crystal  space group  method  remark  result
Ba₂MgPd  R3m, no. 160  MACE-MPA-0 (machine-learned potential)  -  arithmetic mean of the Voigt and Reuss shear moduli 4.86 GPa; VRH Young's modulus 13.02 GPa; elastic constant C11 26.31 GPa; elastic constant C12 19.77 GPa; elastic constant C13 4.87 GPa; elastic constant C33 18.71 GPa
Ga₄GeSb₂Se  I-42m, no. 121  SevenNet-0 (machine-learned potential)  -  arithmetic mean of the Voigt and Reuss shear moduli 14.74 GPa; VRH Young's modulus 38.99 GPa; elastic constant C11 52.52 GPa; elastic constant C12 30.55 GPa; elastic constant C13 27.88 GPa; elastic constant C33 52.54 GPa
CdMg₂SeTe₂  C222, no. 21  vdW-DF  doubtful: the cell is unstable against strain in DFT  arithmetic mean of the Voigt and Reuss shear moduli 16.72 GPa; VRH Young's modulus 43.80 GPa; ν_VRH 0.309; longitudinal sound velocity vl (polycrystalline) 3.676 km/s; transverse acoustic velocity vT in polycrystalline form 1.931 km/s; Debye characteristic temperature from elastic data 205.6 K
Ti₅Mo₃  Im-3m, no. 229  MACE-MPA-0 (machine-learned potential)  -  arithmetic mean of the Voigt and Reuss shear moduli 8.19 GPa; VRH Young's modulus 23.94 GPa; elastic constant C11 120.7 GPa; elastic constant C12 98.07 GPa; elastic constant C44 6.59 GPa; ν_VRH 0.462